With PBEsol on HSE06 geometries, we obtain for In replacing Zr in monoclinic zirconium dioxide (P2_1/c) (charge 0, spin 1/2, about C1 symmetry, nucleus: Zr with 7 O at 2.06 to 2.28 Å, 2.13 Å from the atom with the most spin) (remark: a lower, rearranged state exists) a quadrupole interaction constant eQV_zz/h for zirconium-91 of -20.8 MHz and a local spin population from Voronoi analysis of -0.007 electrons.
With PBEsol on HSE06 geometries, we obtain for Ga on Hf's site next to N on O's site in HfZrO4 (Pc) (polar orthorhombic phase, Hf and Zr in alternate (001) planes, charge -1, spin 1/2, on the O site with 2 Hf and 1 Zr at a mean 2.11 Å, about C1 symmetry, nucleus: Zr with 6 O at 2.02 to 2.31 Å and 1 N at 2.25 Å, 2.25 Å from the atom with the most spin) (remark: this charge is never the stable one) a quadrupole interaction constant eQV_zz/h for zirconium-91 of 23.2 MHz and a local spin population from Voronoi analysis of -0.004 electrons.